{"formula": "In1 Y2 Zn1", "sg": "P4/mmm", "xc": "DFT-LDA", "calculated band gap [eV]": 0.0}
{"formula": "As2 Ba4 O1", "sg": "I4mm", "case": "(100) surface, slab thickness = 10.1 Å", "xc": "DFT (PBEsol)", "electron affinity [eV]": 1.5}
{"formula": "chalcopyrite ZnSnAs2", "case": "substitutional Ta on the Zn site, 10% Ta substitution", "xc": "DFT-LDA", "net spin moment of the cell [μB]": 1.038, "largest spin moment on one atom [μB]": 0.391}
{"formula": "Ag1 F2 Na1", "sg": "C2/m", "case": "(100) surface, slab thickness = 5.4 Å", "xc": "HSE06 hybrid DFT", "surface energy [J/m2]": 0.2}
{"formula": "Al1 Ti5 Zn4", "sg": "P4/mmm", "case": "(110) surface, slab thickness = 7.9 Å", "xc": "HISS", "remark": "doubtful: it includes the strain energy of another functional's geometry", "surface energy [J/m2]": 1.7}
{"formula": "Cu2ZnO4", "sg": "R3m", "case": "Au substituting for Zn (6-fold site), 1 in 4", "xc": "r2SCAN meta-GGA", "remark": "doubtful", "substitution energy [eV]": 3.7}
{"formula": "Co1 Ni4 Pd3", "sg": "I4/mmm", "case": "(100) surface, slab thickness = 7.4 Å", "xc": "DFT (PBEsol)", "surface energy [J/m2]": 2.2}
{"formula": "Al3 As4 In4 P3", "sg": "P1", "case": "neutral As on the In site (site 2 of 4), 42-site supercell, all Δμ = 0 relative to the elemental phases", "xc": "HSE06 hybrid DFT", "remark": "doubtful: it includes the strain energy of another functional's geometry", "formation energy [eV]": 1.9}
{"formula": "Ba1 Ca1 Cd1 Sb2", "sg": "Cmc2_1", "case": "(100) surface, slab thickness = 7.1 Å", "xc": "DFT (PBEsol)", "ionization potential [eV]": 3.7}
{"formula": "NiSn2", "sg": "Pnma", "xc": "r2SCAN meta-GGA", "volume [Å³/atom]": 20}
{"formula": "N4 Ti1 Zr3", "sg": "I4/mmm", "case": "substitutional O on the N site (next to 1 Ti and 5 Zr), 1 out of 16", "xc": "DFT-LDA", "density of states within about 0.4 eV of the Fermi level [states/eV per atom]": 0.403}
{"formula": "Cs4 Pd2 Se3 Te1", "sg": "Pm", "xc": "DFT (PBEsol)", "transverse speed of sound in a polycrystal [km/s]": 1.368, "elastic Debye temperature [K]": 142.7}
{"formula": "Pt2Al3", "sg": "P-3m1", "case": "Ga substituting for Al (6-fold site), 1 in 27", "xc": "DFT (PBEsol)", "substitution energy [eV]": 0.6}
{"formula": "Cd2 Hg1 Mg1 S4", "sg": "Pm", "case": "neutral Mg on the Cd site (site 1 of 2), calculated in a cell of 32 atoms", "xc": "HISS", "calculated widest gap near the Fermi level [eV]": 2.664, "calculated gap between filled and empty levels [eV]": 2.664}
{"formula": "Al2 C3 Hf2 Ti3", "sg": "R-3m", "case": "substitutional Ta on the Ti site (3-fold site), 1 out of 12", "xc": "r2SCAN meta-GGA", "substitution energy [eV]": 0.1}
{"formula": "Ag2 Au3", "sg": "I4/mmm", "case": "neutral Au vacancy (next to 4 Ag and 8 Au), supercell of 25 atoms, under silver-rich conditions", "xc": "PET-OMat-S (machine-learned potential)", "formation energy [eV]": 0.5}
{"formula": "Co1 Ge1 Nb1", "sg": "Pnma", "case": "(001) surface, slab thickness = 3.5 Å", "xc": "r2SCAN meta-GGA", "work function [eV]": 4.1}
{"formula": "Ni2PtF8", "sg": "C2/m", "case": "(110) surface, 10.8 Å film", "xc": "PBEsol+DMFT", "remark": "not the ground state", "largest lasting moment of a d shell in the paramagnet [μB]": 1.948, "largest instantaneous moment of a d shell [μB]": 1.964}
{"formula": "TaGe2", "sg": "P3212", "case": "Li substituting for Ge, 1 in 18", "xc": "r2SCAN+rVV10", "density of states within about 0.4 eV of the Fermi level [states/eV per atom]": 0.281}
{"formula": "O1 Sn2 Ti6", "sg": "Fm-3m", "case": "(111) surface, slab thickness = 4.8 Å", "xc": "HSE06 hybrid DFT", "density of states within about 0.2 eV of the Fermi level [states/eV per atom]": 0.663}
{"formula": "Al5 As4 N1", "sg": "Cm", "xc": "HSE06 hybrid DFT", "shortest distance between two atoms [Å]": 1.907}
{"formula": "Ge1 O8 Zn6", "sg": "Fm-3m", "xc": "DFT (PBEsol)", "highest zone-centre vibration of the computed cell [cm⁻¹]": 581.5, "Poisson's ratio (Hill average)": 0.333, "longitudinal speed of sound in a polycrystal [km/s]": 6.232, "transverse speed of sound in a polycrystal [km/s]": 3.116, "elastic Debye temperature [K]": 478.7}
{"formula": "As1 Ga6 P5", "sg": "R3", "xc": "B1WC", "calculated band gap [eV]": 2.1}
{"formula": "Fe1 Ni3", "sg": "P6_3/mmc", "case": "substitutional Ru on the Fe site, 1 out of 6", "xc": "SevenNet-l3i5 (machine-learned potential)", "substitution energy [eV]": 0.8}